Calculated properties

At the PBEsol + a wind-force scattering model level, the exchange of a solute Ir atom with a neighboring Rh vacancy in rhodium (Rh) (space group Fm-3m, no. 225) (jump distance 2.69 Å, fractional displacement (0, 0.5, 0.5)) (remark: the same calculation in r2SCAN missed its lab check; the calculated sign isn't robust; its sign is often wrong in transition metals) shows a K (= Z*_w·ρ, j ∥ jump direction, negative along the electron flow) of 9 μΩ·cm.
According to rev-vdW-DF2, the reaction IrCp(CO)* → Ir(CO)* + (Cp)* on Si-terminated IrSi(011) (axes b < a < c) (remark: this method puts whole depositions too far uphill) has a reaction energy at infinite separation of the adsorbed species of -0.11 eV.